DFT results

Crystal; Case; Theory; Remark; Result
OH-terminated α-cristobalite SiO2(101) with 4.9 single Si-OH groups per nm²; "band of the bend of OH bonded to Si (the 2nd highest in wavenumber of 3 such; one mode per cell) at the reacting site after the step O-H* + Si(nPr)(OMe)3 → O-Si(OMe)3* + C3H8, cell area 1.6 nm²"; PBEsol; "not checked against measurements; the product may have lower forms; rough, from few k-points"; per-cell infrared absorption intensity summed over x and y in the surface plane 61 km/mol
OH-terminated amorphous InGaZnO4 (6.9 OH nm⁻²); "band of the antisymmetric Zn-O stretch of O bonded to Al and two Zn (mixed with the skeletal bend at Al bonded to two Cl and two O; one mode per cell) at the reacting site before the step O-AlCl2* + H2O → O-AlCl(OH)* + HCl (earlier: AlCl3 monomer binds at O-H and loses Cl as HCl), cell area 1.2 nm²"; r2SCAN+rVV10; "not checked against measurements; one small patch, and a learned potential made the glass"; per-cell infrared absorption intensity for light polarized normal to the surface 0.4 km/mol
β-Si3N4(0001) with 6.0 NH2 and 6.0 NH per nm²; band of the symmetric N-H stretch of hydrogen-bonded NH2 bonded to Hf and Si (one mode per cell) at the reacting site after the step N-HfCl3* + N2H4 → N-HfCl2(NHNH2)* + HCl (earlier: HfCl4 binds at N-H and loses Cl as HCl), 1.5 nm² cell; PBEsol; "not checked against measurements; the product may have lower forms"; per-cell infrared absorption intensity for light polarized normal to the surface 21 km/mol
hydroxylated α-Al2O3(0001), with 15.3 bridging OH per nm²; "band of the O-H stretch of weakly hydrogen-bonded OH bonded to two Al (the lower in wavenumber of 2 such; one mode per cell) at the reacting site before the step O-H* + O-SiMe2(NMe2)* → (O)2SiMe2* + HNMe2 (earlier: SiMe2(NMe2)2 binds at O-H and loses NMe2 as HNMe2), 1.4 nm² cell"; PBEsol; "not checked against measurements; rough, from few k-points"; per-cell infrared absorption intensity summed over x and y in the surface plane 33 km/mol
uncovered (110) face of molybdenum; band of the umbrella of CH3 bonded to Si (one mode per cell) at the reacting site after the step SiHMe3 → SiMe3* + H*, cell area 1.1 nm²; PBEsol; "not checked against measurements; the product may have lower forms"; per-cell infrared absorption intensity for light polarized normal to the surface 2.4 km/mol
HfO2(-111) (monoclinic, clean surface); band of the Si-O stretch of O bonded to two Hf and Si (one mode per cell) at the reacting site after the step SiCl4 → SiCl3* + Cl*, cell area 1.3 nm²; PBEsol; "not checked against measurements; the product may have lower forms; rough, from few k-points"; per-cell infrared absorption intensity summed over x and y in the surface plane 77 km/mol
(NH2 + H)/Si(100)-(2×1) with one pair on every dimer and all pairs oriented alike along the row; "band of the symmetric Si-N stretch of NH bonded to two Si (mixed with the rock of CH3 bonded to Si; Si-C stretch of CH3 bonded to Si; one mode per cell) at the reacting site after the step N-H* + SiMe3(NMe2) → N-SiMe3* + HNMe2, cell area 1.2 nm²"; PBEsol; "not checked against measurements; the product may have lower forms; rough, from few k-points"; per-cell infrared absorption intensity summed over x and y in the surface plane 7.8 km/mol